Computed values

According to DFT (PBEsol), hexagonal InPd₂Sb (P6̄m2) has a density of states N(E) averaged over approximately E_F ± 0.4 eV of 0.469 states/eV per atom.
At the TM level, potassium replacing lanthanum in trigonal Cu₂LaSrSb₂ (P3̄m1) (1 in 4) shows a density of states N(E) averaged over approximately E_F ± 0.4 eV of 0.369 states/eV per atom.